Computed values

[PBEsol+D3] trigonal MgB₂I₈ (space group P3̄m1, #164): volume = 37.3 Å³/atom
[DFT (PBEsol)] MnCo6Pt (space group P4/mmm), -1% uniaxial strain along [110] (remark: doubtful): volume = 10.9 Å³/atom